When an O atom (neighbours Ga at 1.86 Å (which has 3 O), Zn at 1.99 Å (4 O), In at 2.09 Å (5 O); 2.78 Å from the defect) at an O vacancy (charge 0; the missing O was bonded to 2 Ga and 1 Zn; nearest metals Ga at 1.3 Å, Ga at 1.5 Å, Zn at 3.1 Å, Ga at 3.9 Å and In at 3.9 Å) in low-density a-InGaZnO<sub>4</sub> model with ρ = 5.24 g·cm⁻³ (broadened by 1 eV, energy scale aligned to the experimental peak of ZnO) is calculated with LAK with a full core hole on r2SCAN geometries (remark: not checked against measurements; a learned potential made the glass), the absolute height of the 1st of 2 peaks in the oxygen K-edge absorption spectrum is 1.03 Mb and the cross section at the 2nd of 2 maxima in the O K-edge NEXAFS is 0.64 Mb.